When a V_O–NH complex near the m-HfO<sub>2</sub>(001)/a-SiO<sub>2</sub> interface (6.2 Å into the a-SiO<sub>2</sub> from interface 1) is calculated with HSE06 (remark: one site in one model; this method missed its lab check), the transition level above valence band of monoclinic HfO2 (+1/0) is 0.72 eV.